Computed values

Task: estimate the PBEsol at r²SCAN's lattice result for interstitial O in HfZrO₄ (Pc, no. 7) (polar o-phase, Hf/Zr on alternating (001) planes, q = -2, defect point group C1).
Answer: average distance between the defect O atom and 2 neighboring Zr atoms 2.093 Å